Computed values

Compound, Symmetry, Case, Functional, Remark, Result
CaGe(BO₃)₂, R3̄, temperature: 300, HSE06, -, "largest eigenvalue of the κl tensor at 300 K (HSE06 + BTE) 15.07 W/(m K); average isotopically pure lattice thermal conductivity at 300 K (BTE, HSE06) 13.12 W/(m K); four-phonon scattering fraction for heat-carrying phonons at 300 K (BTE, HSE06) 3.4 %; HSE06 BTE mean free path Λ50 at 50% thermal conductivity accumulation at 300 K 47.4 nm; HSE06 lattice thermal conductivity in the a direction at 300 K from the phonon BTE 15.07 W/(m K); bb component of the lattice thermal conductivity tensor at 300 K (BTE with HSE06 force constants) 15.07 W/(m K)"
Hf3TiN4, Pm-3m, -, PBEsol, -, computed Eg 0.00 eV
MgSc(CN₂)N, R3m, -, r2SCAN, -, density ρ 3.07 g cm⁻³; energy above the convex hull of competing phases 71 meV atom⁻¹; energy of cohesion 5.78 eV/atom
Sr2AlRhO6, Fm-3m, -, PBEsol, the magnetic order is undecided, largest atomic magnetic moment 0.49 Bohr magnetons; magnetization 0.00 T; modulus of the electron spin polarization P(EF) 0.00 %; ferromagnetic stabilization energy relative to the lowest competing magnetic order -5 meV per magnetic atom
intermetallic RuAl₄, Cmmm, -, r2SCAN, -, mean atomic volume 16.2 Å^3/atom
In₂SbTe₄, R3̄m, -, linear response in PBEsol, -, dimensionless e-ph coupling constant 0.49
Na6LiSc14As7S14, P-3, -, r²SCAN+rVV10, -, mean atomic volume 19.9 Å^3/atom
Ag₂CdSiTe₄, I4̄, -, Boltzmann equation in r²SCAN+rVV10, -, "off-diagonal share of the lattice thermal conductivity at 300 K from r2SCAN Boltzmann transport 13.69 %; κph anisotropy ratio (max/min, 300 K, r2SCAN-BTE) 1.10; 300 K lattice thermal conductivity (LTC) in the lowest-κ direction from r2SCAN Boltzmann transport calculations 0.70 W/(m K); mean phonon Γ/ω at 300 K (r2SCAN BTE) 5.36 %; isotropically averaged lattice contribution to the thermal conductivity at 300 K (vdW-corrected r2SCAN) 0.74 W/(m K)"
Cs₃SrSiSe₂S₂I, P2₁/c, -, r2SCAN, -, density ρ 3.88 g cm⁻³; energy above the convex hull of competing phases 30 meV atom⁻¹; energy of cohesion 3.65 eV/atom
NaLiY₃Te₂Se₃, R3m, -, r²SCAN+rVV10, -, bulk modulus B0 46 GPa
Zn2AsI, I-42d, -, HSE06, -, "computed smallest direct band-gap energy Eg,dir 2.24 eV; computed band gap with SOC 2.04 eV"
hexagonal HfRuP, -, -, "a calculation of the electrons' pair interaction (RPA screening on LDA's bands, with Morel-Anderson retardation)", -, Morel–Anderson pseudopotential for 25 meV phonons 0.15